PBE0-D3(BJ)//ωB97X-D3(BJ) gives gaseous MoO(OH) (name: hydroxooxomolybdenum) (remark: not checked against measurements) a vertical ionization energy of 8.11 eV, an adiabatic ionization energy of 7.98 eV, a vertical electron affinity of 0.76 eV, an adiabatic electron affinity of 0.82 eV and an anion vertical detachment energy of 0.85 eV.